Calculations on tetragonal Al₂Pd₂Ce (P4/nmm) with r2SCAN yield a R(450 nm) of 48 %, a R(550 nm) of 64 %, a R(633 nm) of 66 % and a R(650 nm) of 66 %.
Calculations on orthorhombic AlCa₄ (Ibam) with r2SCAN yield a volume magnetization μ0M of 0.025 T and a spin polarization ratio at the Fermi level of 17 %.
Calculations on monoclinic CH₄FMgNa₃O₇P₂ (P2₁/m) with r2SCAN+rVV10 yield an E_hull of 49 meV per atom, a cohesive energy (E_coh) of 4.64 eV atom⁻¹ and a density of 2.53 g/cc.
Calculations on orthorhombic Pt₂ScLa (Amm2) with r2SCAN yield a platinum 5d occupation number per atom of 9.0 and a Pt 5d-band center vs. EF (occupied states) of -3.44 eV.